DFT results

WF6-adsorbed graphite(0001), molecular adsorbate, areal density 0.77 nm⁻² / r2SCAN+rVV10 / adsorbate charge state from Bader charge analysis (net charge, electron gain negative) -0.19 e / ΔWF on adsorption 0.88 eV
Zr(cyclo[C(CH2)CHCHCHCH])(CH3O)(MeCp)(CH3) adsorbed on Al-terminated D023-ZrAl3(110) / rev-vdW-DF2 / sum of net atomic Bader charges over the adsorbate -0.97 e / work function change upon adsorption at one adsorbate per 2.45 nm² -0.66 eV / highest unscaled harmonic adsorbate frequency ω_max 3149 1/cm
NH2NH adsorbed on Ru(0001) precovered with 2.0 tmm per nm², 1.02 nm² cell, tmm: trimethylenemethane / rev-vdW-DF2 / sum of net atomic Bader charges over the adsorbate -0.29 e / adsorption-induced work function shift Δφ -0.60 eV / highest unscaled harmonic adsorbate frequency ω_max 3358 1/cm
Ir(CH3C(O)CHC(CH2)O)(C2H4)2/Ir(100) adsorption system / rev-vdW-DF2 (remark: a bond is so stretched that an adsorbate may be little more than its pieces) / sum of net atomic Bader charges over the adsorbate -0.33 e / work function change upon adsorption at one adsorbate per 1.86 nm² -1.10 eV / highest unscaled harmonic adsorbate frequency ω_max 3112 1/cm
trisilylamine adsorbed on Si(110), with one H on each top Si atom, molecular adsorbate, areal density 0.80 nm⁻² / r2SCAN+rVV10 / adsorbate charge state from Bader charge analysis (net charge, electron gain negative) 0.00 e / ΔE_vac on adsorption 0.00 eV
SiH3 adsorbed on Si-terminated IrSi(011) (axes b < a < c) precovered with 4.4 PF3 per nm², 1.57 nm² cell / rev-vdW-DF2 (remark: an adsorbed state may be short-lived) / sum of net atomic Bader charges over the adsorbate 0.50 e / adsorption-induced work function shift Δφ -0.04 eV / highest unscaled harmonic adsorbate frequency ω_max 2230 1/cm
HNMe2 adsorbed on GaAs(100)-(2×2), ending in As dimers with one H each, molecular adsorbate, areal density 0.78 nm⁻² / r2SCAN+rVV10 / adsorbate charge state from Bader charge analysis (net charge, electron gain negative) 0.05 e / ΔE_vac on adsorption -0.33 eV
AlCl3 on Al/Ni-terminated NiAl(110) with preadsorbed acac (2.4 nm⁻²), 1.64 nm² cell, acac: acetylacetonate / rev-vdW-DF2 / sum of net atomic Bader charges over the adsorbate -0.36 e / adsorption-induced work function shift Δφ 0.50 eV / highest unscaled harmonic adsorbate frequency ω_max 443 1/cm